Simulation summary

monoclinic N2SeS2O2 in C2/c, (110) slab by r2SCAN+rVV10 → E_surf 0.17 J m⁻²
Ta3B2 in P4/mbm, (210) surface by GGA-PBEsol → E_surf 3.71 J m⁻²
tetragonal Zr2Nb2Rh in I4/mmm, (107) slab by r2SCAN meta-GGA → E_surf 2.03 J m⁻²
tetragonal Fe2WO6 in P42/mnm, (211) slab by r2SCAN meta-GGA → E_surf 0.83 J m⁻²
Hf3SnC in Cmcm, (130) surface by GGA-PBEsol → E_surf 1.85 J m⁻²
monoclinic Ho4Pd3AgAs4 in Pm, (013) slab by r2SCAN meta-GGA → E_surf 1.16 J m⁻²
Li3BiSiO5 in Pna21, (120) surface by r2SCAN meta-GGA (remark: perhaps lowered by a distortion) → E_surf 0.48 J m⁻²
Zr4CoPd in I422, (110) surface by r2SCAN meta-GGA → E_surf 1.82 J m⁻²
Ir3Ge7-type molybdenum antimonide, (211) slab by r2SCAN meta-GGA → E_surf 0.93 J m⁻²
tetragonal La2MgRu2 in P4/mbm, (102) slab by r2SCAN meta-GGA (remark: perhaps lowered by a distortion) → E_surf 0.75 J m⁻²
orthorhombic Ti3WMo2B4 in Amm2, (021) slab by r2SCAN meta-GGA → E_surf 3.35 J m⁻²
cubic CaZn in Pm-3m, (110) slab by r2SCAN+rVV10 → E_surf 0.85 J m⁻²
hexagonal Y3Pd2Ag3 in P-62m, (10-10) slab by r2SCAN+rVV10 → E_surf 1.36 J m⁻²
monoclinic Hg8Cd7PtO16 in C2/m, (130) slab by r2SCAN meta-GGA (remark: may be polar) → E_surf 0.58 J m⁻²
rhombohedral Ca4NiO6 in R-3c, (01-12) slab, no spin by r2SCAN meta-GGA → E_surf 1.41 J m⁻²
tetragonal Cu16HgZn7Ge8S32 in P-42m, (221) slab by r2SCAN meta-GGA (remark: may be polar) → E_surf 0.61 J m⁻²